We ran BLYP on Ca₂S₃O₃ [C2] (remark: doubtful: it includes the strain energy of another functional's geometry) and found that its energy of mixing from CaO3 and CaS3 in the Aea2 structure is -217.0 meV/atom.

We ran DFT (r2SCAN) on Ca₂S₅O [C2] (remark: doubtful: the cell and its end members may not have kept one structure) and found that its energy of mixing from CaO3 and CaS3 in the Aea2 structure is 78.38 meV/atom.

We ran DFT (PBEsol) on CaSO2 [Aea2] (remark: doubtful: the cell and its end members may not have kept one structure) and found that its energy of mixing from CaO3 and CaS3 in the Aea2 structure is -551.4 meV/atom.